First-principles data

## La₂MnGaO₆ (space group P2₁/c)
r2SCAN+U results
largest local moment: 3.34 μ_B
magnetisation μ0M: 0.39 T
energy of the lowest non-ferromagnetic order relative to the ferromagnetic state: 4.8 meV per magnetic atom

## Lu4Fe3O12 (space group C2/m)
r2SCAN results
largest local moment: 3.96 μ_B
magnetisation μ0M: 0.00 T
energy of the lowest non-ferromagnetic order relative to the ferromagnetic state: -15 meV per magnetic atom